Calculated properties

W_i in CDO (SiCOH), CH3/Si = 2/3, charge: +1, configurational average over supercells
functional: DD-PBE0 on r2SCAN geometries
remark: not checked against measurements; the glass is a bond-switching model; a saddle is unconfirmed; a lower path may be missing
barrier for 10 Å migration out of its deepest site: 3.33 eV

excess Fe atom in non-crystalline Al2O3, charge: +2, configurational average over supercells
functional: PBEsol on r2SCAN geometries
remark: not checked against measurements; a learned potential made the glass; the glass settles at the lowest site, which raises the barrier
barrier for 10 Å migration out of its deepest site: 2.54 eV

excess Co atom in non-crystalline Zr2Al2O7, charge: 0, configurational average over supercells
functional: DFT-r2SCAN
remark: not checked against measurements; a learned potential made the glass; charge or spin leaves the guest in some cells; a lower path may be missing
barrier for 10 Å migration out of its deepest site: 1.91 eV

excess Ni atom in non-crystalline Al3O3N, charge: +1, configurational average over supercells
functional: PBEsol on r2SCAN geometries
remark: not checked against measurements; a learned potential made the glass; a lower path may be missing; the glass settles at the lowest site, which raises the barrier
barrier for 10 Å migration out of its deepest site: 1.90 eV

an extra W atom in amorphous SiO2, charge +1, mean over cells
functional: r2SCAN+rVV10 on r2SCAN geometries
remark: the same calculation in r2SCAN missed its lab check; a learned potential made the glass; an electronic state is unsure
barrier for 10 Å migration out of its deepest site: 2.12 eV

interstitial Co in phosphosilicate glass, one P to every eight Si, charge: 0, configurational average over supercells
functional: PBEsol on r2SCAN geometries
remark: not checked against measurements; the glass is a bond-switching model; a lower path may be missing
barrier for 10 Å migration out of its deepest site: 2.08 eV

interstitial Co in H-free amorphous SiOC at 9% C, charge: +1, configurational average over supercells
functional: r2SCAN+rVV10 on r2SCAN geometries
remark: not checked against measurements; the glass is a bond-switching model
barrier for 10 Å migration out of its deepest site: 1.03 eV

an extra Ni atom in amorphous GeSe, charge +1, mean over cells
functional: DFT-r2SCAN
remark: not checked against measurements; a learned potential made the glass; charge or spin leaves the guest in some cells
barrier for 10 Å migration out of its deepest site: 1.35 eV